Simulation summary

Task: estimate the PBEsol on r2SCAN geometries result for Mg on Ti's site in amorphous TiSi (mean over sites) (remark: not checked against measurements; a learned potential made the glass; only 2 sites gave a value; sites were chosen for an easy hop of the host's atom).
Answer: E_a(vacancy hop) − E_a(Ti self-hop), from barrier difference minus vacancy binding -0.82 eV